{"compound": "Fe₄V₄Ge₇", "space_group": "I4/mmm", "method": "PBE", "theoretical k-mesh bandgap (can be wider than the actual bandgap, values under 0.1 eV given as 0) [eV]": 0.00}
{"compound": "CsRb₂Mn₂F₉", "space_group": "P6₃/mmc", "method": "PBE+U", "theoretical k-mesh bandgap (can be wider than the actual bandgap, values under 0.1 eV given as 0) [eV]": 0.15}
{"compound": "YAgCoF6", "space_group": "P321", "method": "r2SCAN", "theoretical k-mesh bandgap (can be wider than the actual bandgap, values under 0.1 eV given as 0) [eV]": 2.01}
{"compound": "Nd2Co3Ge5", "space_group": "Ibam", "method": "PBE", "remark": "4f levels left out", "theoretical k-mesh bandgap (can be wider than the actual bandgap, values under 0.1 eV given as 0) [eV]": 0.00}
{"compound": "Sr₄Mn₉O₁₇", "space_group": "C2", "method": "r2SCAN", "theoretical k-mesh bandgap (can be wider than the actual bandgap, values under 0.1 eV given as 0) [eV]": 0.00}
{"compound": "NaCoVO₄", "space_group": "Cmcm", "method": "PBE+U", "theoretical k-mesh bandgap (can be wider than the actual bandgap, values under 0.1 eV given as 0) [eV]": 2.64}
{"compound": "Sr₂MgMn₂F₁₀", "space_group": "C2/m", "method": "PBE+U", "theoretical k-mesh bandgap (can be wider than the actual bandgap, values under 0.1 eV given as 0) [eV]": 3.75}
{"compound": "CuFeV₄O₁₂", "space_group": "C2", "method": "PBE+U", "theoretical k-mesh bandgap (can be wider than the actual bandgap, values under 0.1 eV given as 0) [eV]": 0.45}